## Cd2Zn3S4Se in R3m, -3.6% biaxial strain in the (0001) plane
HSEsol results
computed direct band gap: 1.427 eV

## BiSbTe3 in Cm, external pressure of 1 GPa
PBE+D3(BJ) results
remark: doubtful
density of states within about 0.2 eV of the Fermi energy: 0.069 states/eV per atom

## GeSc2TiO6 in R3, +2% biaxial strain in the (0001) plane
LDA results
unit cell dimension a: 5.341 Å
lattice parameter c: 13.97 Å
calculated density: 4.423 g cm⁻³
average nearest-neighbor distance ⟨dNN⟩: 1.998 Å
shortest center-to-vertex distance in the O coordination polyhedron: 1.889 Å
distance from O to its farthest first-shell neighbor: 2.170 Å

## NiCuAl2 in P4/mmm, ε_biax = +0.5% in the (100) plane
PBEsol results
lattice parameter c: 5.916 Å
calculated density: 5.947 g cm⁻³
average nearest-neighbor distance ⟨dNN⟩: 2.500 Å
shortest center-to-vertex distance in the Cu coordination polyhedron: 2.559 Å
distance from Cu to its farthest first-shell neighbor: 2.958 Å
strain perpendicular to the (100) plane: -0.562 %

## NbO2 in P42/mnm, on the lattice of VO2
PW91 results
density of states within about 0.2 eV of the Fermi energy: 0.496 states/eV per atom

## RbF in F-43m
HSE06@PBE results
computed electronic band gap: 6.71 eV
measured: RbF (NaCl structure, Fm-3m): band gap = 10.3 eV

## Li4NbO4 in I4/m, at 4 GPa
PET-OMAD-S (machine-learned potential) results
cell volume per atom: 10.1 Å3/atom

## InS, free-standing 2D crystal
LDA results
lowest Γ-point phonon frequency excluding acoustic modes (imaginary reported as negative): 43.70 cm^-1

## PdNi3Si4 in Pm, [001] axis strained by +2.4%, remaining dimensions unchanged
SevenNet-l3i5 (machine-learned potential) results
energy relative to the unstrained structure: 4.290 meV/atom
uniaxial tensile stress (negative in compression): 4.362 GPa

## ordered Ge0.5Si0.5O2 in Cmmm, +3% equibiaxial strain in (001), other strain components zero
PBE results
computed direct band gap: 2.487 eV

## ordered In1.5Al0.5O3 in Cm
HSE06 results
computed electronic band gap: 3.29 eV

## LiPN2 in I-42d, -1% biaxial strain in the (001) plane
optB88-vdW results
harmonic average of the effective mass of holes over crystal directions: 1.349 m₀
energy relative to the unstrained structure: 1.014 meV/atom
average in-plane normal stress (+ tensile, − compressive): -1.616 GPa